First-principles data

reaction of adsorbed Al(CH₃)₂ with adsorbed RuF₅ to form adsorbed Al(CH₃)₂F and RuF₄ on Ru(0001) by r2SCAN+rVV10//rev-vdW-DF2 (remark: the same calculation in rev-vdW-DF2 missed its lab check; only an estimate, as no saddle converged; a reactant or product has no intact minimum; the top lies below the separated reactants or products) -> activation energy E_a (reference: reactants adsorbed separately) -0.26 eV
the reaction NH3* + O* → NH2* + OH* on Mo(110) precovered with 8.0 O per nm², 1.12 nm² cell by RPBE//rev-vdW-DF2 -> activation energy E_a (reference: reactants adsorbed separately) 1.17 eV, reverse reaction barrier with respect to separately adsorbed products 0.69 eV, E_TS(covered) − E_TS(clean), both relative to the gas phase 0.74 eV